DFT results

compound, symmetry, system, functional, remark, result, measured
tin telluride Sn₃Te, "I4̄, #82", -, PET-OMAD-S (machine-learned potential), -, B_0 44 GPa, -
CsGeSbI₆, "P312, #149", -, HSE06 hybrid DFT, -, calculated electronic band gap 3.04 eV, -
magnesium beryllium zinc selenide MgBeZn₂Se₄, "I4̄2m, #121", -, MACE-MPA-0 (machine-learned potential), -, modulus of rigidity (Hill average) 27.08 GPa; modulus of elasticity (Hill average) 70.35 GPa; elastic stiffness coefficient c11 85.49 GPa; elastic stiffness coefficient c12 46.69 GPa; elastic stiffness coefficient c13 46.85 GPa; elastic stiffness coefficient c33 74.17 GPa, -
Cu₂GeO₃, "Imm2, #44", -, MACE-MPA-0 (machine-learned potential), without LO-TO splitting, highest-frequency Γ mode without LO–TO splitting 680 1/cm, -
PdPtNi2Si4, P1, P1 order with 67% unlike pairs, MACE-MPA-0 (machine-learned potential), -, modulus of rigidity (Hill average) 69.99 GPa; modulus of elasticity (Hill average) 184.1 GPa; ω_max(Γ) of the simulation cell 372.1 1/cm; ΔE relative to the Pm configuration -1.936 meV atom⁻¹; Hill-averaged Poisson ratio 0.315; polycrystalline longitudinal sound velocity 5.645 km s⁻¹, -
Ni-Pd-Sn compound NiPd₂Sn₄, "Cm, #8", "-4.5% biaxial strain in the (010) plane, other dimensions held", HSE06 hybrid DFT, -, calculated electronic band gap 0.00 eV, -
magnesium cadmium sulfide MgCd₂S₃, "P3m1, #156", -, PBEsol+D3, -, hole eff. mass (directional harmonic avg.) 0.412 m0, -
BaSr₂CaHf₂Ti₂O₁₂, "R3m, #160", -, HSE06 hybrid DFT, -, calculated electronic band gap 4.05 eV, -
hexagonal close-packed Al, -, -, GW (G0W0@PBEsol), -, calculated electronic band gap 0.00 eV, "Al (phase not stated): band gap = 0 eV (a metal, no gap)"
Ag4SiCO6, Pm, -, OFR2, -, median energy of optical transitions 5.694 eV, -
magnesium scandium hafnium oxide MgSc₂HfO₆, "R3, #146", -, MS0, -, calculated electronic band gap 5.20 eV, -
GdAgS2, R-3m, -, DFT (PBEsol), doubtful, effective mass of electrons 6.29 m0, -
copper tin telluride Cu₂SnTe₃, "Cc, #9", -, DFT-LDA, -, electronic DOS in a window of about ±0.4 eV centered on the Fermi energy 0.286 states/eV per atom, -
nickel ruthenium tantalum oxide Ni₂RuTaO₆, "R3, #146", -, PET-OMat-S (machine-learned potential), -, elastic stiffness coefficient c44 103.2 GPa; Hill-averaged Poisson ratio 0.316; polycrystalline longitudinal sound velocity 6.268 km s⁻¹; v_t (polycrystal) 3.249 km s⁻¹; θ_D from the mean sound velocity 489.0 K, -
niobium molybdenum selenide NbMoSe₄, "Amm2, #38", -, GAM, doubtful: it includes the strain energy of another functional's geometry, ΔE relative to the Pmmn configuration -0.562 meV atom⁻¹, -
CoReS4, Cmmm, -, LAK, -, electronic DOS in a window of about ±0.2 eV centered on the Fermi energy 0.716 states/eV per atom, -